DFT results

Zr8C3O2 (No. 12) by r2SCAN → ρ 6.61 g cm⁻³, formation energy with respect to competing phases 75 meV atom⁻¹, atomisation energy per atom 7.04 eV atom⁻¹, N(EF) 0.50 per eV per atom
Ag8Y (No. 139) by r2SCAN → ρ 9.44 g cm⁻³, formation energy with respect to competing phases 78 meV atom⁻¹, atomisation energy per atom 3.05 eV atom⁻¹, N(EF) 0.33 per eV per atom
Sr2Cu3Ge5 (Ibam) by r2SCAN → ρ 6.36 g cm⁻³, formation energy with respect to competing phases 35 meV atom⁻¹, atomisation energy per atom 3.82 eV atom⁻¹, N(EF) 0.27 per eV per atom
antiperovskite PbNd3N by r2SCAN → ρ 8.57 g cm⁻³, formation energy with respect to competing phases -13 meV atom⁻¹, N(EF) 0.59 per eV per atom
Mo3MnSb4O4F36 (No. 1) by r2SCAN+U+rVV10 → ρ 3.91 g cm⁻³, formation energy with respect to competing phases 65 meV atom⁻¹
HgAg2I2 (No. 12) by optB86b-vdW → ρ 6.92 g cm⁻³
Zr3AsTe3 (No. 8) by r2SCAN+rVV10 → ρ 6.62 g cm⁻³, formation energy with respect to competing phases 79 meV atom⁻¹, atomisation energy per atom 5.15 eV atom⁻¹, N(EF) 0.45 per eV per atom
FeAlB (Cmcm) by r2SCAN → ρ 5.16 g cm⁻³, formation energy with respect to competing phases 99 meV atom⁻¹, atomisation energy per atom 5.00 eV atom⁻¹, N(EF) 0.23 per eV per atom
AlAu5Cu2 (No. 55) by r2SCAN → ρ 15.11 g cm⁻³, formation energy with respect to competing phases 11 meV atom⁻¹, atomisation energy per atom 3.71 eV atom⁻¹, N(EF) 0.28 per eV per atom
Sc6Ru5In (Immm) by r2SCAN → ρ 7.20 g cm⁻³, formation energy with respect to competing phases -3 meV atom⁻¹, atomisation energy per atom 5.44 eV atom⁻¹, N(EF) 0.37 per eV per atom
Ga3Pd4Sm2 (No. 64) by r2SCAN → ρ 9.46 g cm⁻³, formation energy with respect to competing phases 13 meV atom⁻¹, N(EF) 0.57 per eV per atom
CdZn4S5 (I-4) by r2SCAN → ρ 4.31 g cm⁻³, formation energy with respect to competing phases 7 meV atom⁻¹, atomisation energy per atom 3.10 eV atom⁻¹
Pd3Co4 (No. 139) by revTPSS → ρ 10.66 g cm⁻³, N(EF) 0.84 per eV per atom
AlTa16C8As7 (No. 187) by r2SCAN → ρ 12.94 g cm⁻³, formation energy with respect to competing phases 53 meV atom⁻¹, atomisation energy per atom 7.25 eV atom⁻¹, N(EF) 0.29 per eV per atom
NiFe8 (No. 148) by r2SCAN → ρ 8.04 g cm⁻³, formation energy with respect to competing phases 6 meV atom⁻¹, atomisation energy per atom 4.70 eV atom⁻¹, N(EF) 0.47 per eV per atom
Nb2Cd2O7 (No. 227) by r2SCAN → ρ 6.19 g cm⁻³, formation energy with respect to competing phases 13 meV atom⁻¹, atomisation energy per atom 5.52 eV atom⁻¹ [experiment: density 6.2 g/cm³ (cubic)]
Co4TiZr (No. 216) by r2SCAN → ρ 7.83 g cm⁻³, formation energy with respect to competing phases 63 meV atom⁻¹, atomisation energy per atom 5.10 eV atom⁻¹, N(EF) 0.62 per eV per atom
FeGa2P3O12 (No. 5) by r2SCAN+U → ρ 3.37 g cm⁻³, formation energy with respect to competing phases 6 meV atom⁻¹
Na3VSe4 (I-43m) by r2SCAN → ρ 3.66 g cm⁻³, atomisation energy per atom 3.33 eV atom⁻¹
GaIrCu2 (No. 123) by r2SCAN → ρ 12.63 g cm⁻³, formation energy with respect to competing phases 13 meV atom⁻¹, atomisation energy per atom 4.64 eV atom⁻¹, N(EF) 0.25 per eV per atom
La2Al7 (P-3m1) by r2SCAN → ρ 4.06 g cm⁻³, formation energy with respect to competing phases 33 meV atom⁻¹, atomisation energy per atom 4.06 eV atom⁻¹, N(EF) 0.34 per eV per atom
CoLaB5O10 (No. 14) by r2SCAN+U → ρ 4.29 g cm⁻³, formation energy with respect to competing phases -7 meV atom⁻¹
SrCa4O5 (C2/m) by r2SCAN → ρ 3.77 g cm⁻³, formation energy with respect to competing phases 21 meV atom⁻¹, atomisation energy per atom 5.58 eV atom⁻¹
B2 ZrRu (Pm-3m) by r2SCAN → ρ 9.22 g cm⁻³, atomisation energy per atom 6.71 eV atom⁻¹, N(EF) 0.234 per eV per atom